With r2SCAN, we obtain for a regular Hf atom (as a self-trapping site) near the interface of La-doped HfO2/SiO2 on Si(001) (3.9 Å into the amorphous HfO2 from interface 2, the first interface of SiO2 with HfO2, at a site bonded to 5 O, Fermi level at the VBM of Si) (remark: one site in one model; not checked against measurements) a formation energy from the neutral site as built (charge 0) of 0.00 eV.